{"compound": "ZnB₂C₈N₈", "system": "neutral C-site vacancy (site 2 of 2) in a sheet, supercell of 19 atoms", "method": "HSE", "theoretical largest eigenvalue gap in the neighborhood of the Fermi level [eV]": 4.903, "theoretical HOMO-LUMO gap [eV]": 4.903, "net spin magnetization integrated over the cell [μB]": 2}
{"compound": "Cu₂In₂Sb(100)", "space_group": "C2/m", "system": "12.9 Å slab", "method": "r²SCAN", "work function Φ [eV]": 4.17}
{"compound": "Pd₆CuZn₂(100)", "space_group": "Fmmm", "system": "8.0 Å slab", "method": "r²SCAN", "surface formation energy [J m-2]": 1.64}
{"compound": "In5Se6", "space_group": "C2/m", "system": "Cl substituting for Se (site 2 of 2), 16.7% Cl", "method": "r2SCAN+SOC", "density of states N(E) averaged over approximately EF ± 0.4 eV [states/eV per atom]": 0.028}